SevenNet-0 (machine-learned potential) gives BaNi₂Sn₂O₇ (I4/mmm) (remark: not the ground state) a Hill shear modulus of 65.07 GPa, an isotropic Young's modulus in the Voigt–Reuss–Hill (VRH) scheme of 170.8 GPa, an elastic tensor component C11 of 250.1 GPa, an elastic tensor component C12 of 107.8 GPa, an elastic tensor component C13 of 102.8 GPa and an elastic tensor component C33 of 237.6 GPa.

PET-OMat-S (machine-learned potential) gives La2RuTe (R-3m) a Hill shear modulus of 24.15 GPa, an isotropic Young's modulus in the Voigt–Reuss–Hill (VRH) scheme of 63.71 GPa, an elastic tensor component C11 of 89.37 GPa, an elastic tensor component C12 of 37.47 GPa, an elastic tensor component C13 of 47.59 GPa and an elastic tensor component C33 of 84.48 GPa.

PET-OMat-S+D3(BJ) (machine-learned potential) predicts that InAl₅As₆ (C222) has a Hill shear modulus of 37.14 GPa, an isotropic Young's modulus in the Voigt–Reuss–Hill (VRH) scheme of 94.63 GPa, a ν (Hill average) of 0.274, an estimated Vickers hardness (empirical correlation) of 5.608 GPa, a speed of sound (longitudinal, polycrystalline) of 5.396 km/s and a polycrystalline shear wave velocity of 3.011 km/s.

PET-OMAD-S (machine-learned potential) predicts that Ag₃CuAl₂ (P3m1) has a Hill shear modulus of 21.87 GPa, an isotropic Young's modulus in the Voigt–Reuss–Hill (VRH) scheme of 61.46 GPa, an elastic tensor component C11 of 158.7 GPa, an elastic tensor component C12 of 96.61 GPa, an elastic tensor component C13 of 70.52 GPa and an elastic tensor component C33 of 178.9 GPa.

PET-OMAD-S (machine-learned potential) predicts that GaAlAsSb (P3m1) has a Hill shear modulus of 29.86 GPa, an isotropic Young's modulus in the Voigt–Reuss–Hill (VRH) scheme of 75.96 GPa, an elastic tensor component C11 of 97.20 GPa, an elastic tensor component C12 of 38.43 GPa, an elastic tensor component C13 of 28.11 GPa and an elastic tensor component C33 of 115.9 GPa.

SevenNet-0 (machine-learned potential) gives BaCuZnIn (R3m) a Hill shear modulus of 9.73 GPa, an isotropic Young's modulus in the Voigt–Reuss–Hill (VRH) scheme of 26.82 GPa, an elastic tensor component C11 of 58.27 GPa, an elastic tensor component C12 of 43.46 GPa, an elastic tensor component C13 of 23.68 GPa and an elastic tensor component C33 of 44.90 GPa.

SevenNet-l3i5 (machine-learned potential) predicts that YSc₂GaO (P4/mmm) has a Hill shear modulus of 41.65 GPa, an isotropic Young's modulus in the Voigt–Reuss–Hill (VRH) scheme of 112.0 GPa, an elastic tensor component C11 of 175.6 GPa, an elastic tensor component C12 of 110.6 GPa, an elastic tensor component C13 of 85.16 GPa and an elastic tensor component C33 of 172.1 GPa.

PET-MAD-S 1.6 (machine-learned potential) gives Ga₂Al₃P₂N₃ (R3m) a Hill shear modulus of 69.30 GPa, an isotropic Young's modulus in the Voigt–Reuss–Hill (VRH) scheme of 175.4 GPa, an elastic tensor component C11 of 208.8 GPa, an elastic tensor component C12 of 60.03 GPa, an elastic tensor component C13 of 74.54 GPa and an elastic tensor component C33 of 305.6 GPa.

GGA-PBEsol gives YSc₂Al₃N₆ (P3m1) a Hill shear modulus of 146.4 GPa, an isotropic Young's modulus in the Voigt–Reuss–Hill (VRH) scheme of 358.6 GPa, an elastic tensor component C11 of 413.0 GPa, an elastic tensor component C12 of 132.5 GPa, an elastic tensor component C13 of 91.55 GPa and an elastic tensor component C33 of 500.7 GPa.

PET-OMat-S (machine-learned potential) gives CsMg₄P₃ (P4/mmm) a Hill shear modulus of 18.58 GPa, an isotropic Young's modulus in the Voigt–Reuss–Hill (VRH) scheme of 46.16 GPa, an elastic tensor component C11 of 86.16 GPa, an elastic tensor component C12 of 16.01 GPa, an elastic tensor component C13 of 10.35 GPa and an elastic tensor component C33 of 41.03 GPa.

SevenNet-0 (machine-learned potential) predicts that BaAu₂GaGe (I4̄m2) has a Hill shear modulus of 15.35 GPa, an isotropic Young's modulus in the Voigt–Reuss–Hill (VRH) scheme of 42.67 GPa, an elastic tensor component C11 of 86.72 GPa, an elastic tensor component C12 of 54.26 GPa, an elastic tensor component C13 of 55.37 GPa and an elastic tensor component C33 of 77.45 GPa.

EAM (force field) predicts that Pt2AuCu (P4/mmm) has a Hill shear modulus of 61.11 GPa, an isotropic Young's modulus in the Voigt–Reuss–Hill (VRH) scheme of 168.4 GPa, an elastic tensor component C11 of 275.9 GPa, an elastic tensor component C12 of 195.0 GPa, an elastic tensor component C13 of 209.1 GPa and an elastic tensor component C33 of 297.3 GPa.